DFT results

1. BiAlO3 (R3c), at the lattice parameters of BiFeO3: vdW-DF-C09 electron effective mass 0.43 m₀
2. V6O (P-31m): TM formation enthalpy -0.46 eV atom⁻¹
3. Cs2Ba2STe2 (C2/m): r²SCAN density ρ 4.271 g/cm³, average nearest-neighbour interatomic distance 3.222 Å, a 17.21 Å, unit-cell parameter b 5.470 Å, length of lattice vector c 7.618 Å, angle β between the conventional lattice vectors a and c 116.1 deg
4. C18Br6 (Fdd2): HSE06+D3(BJ) (remark: without LO-TO splitting) highest-frequency Γ mode without LO–TO splitting 2272 cm-1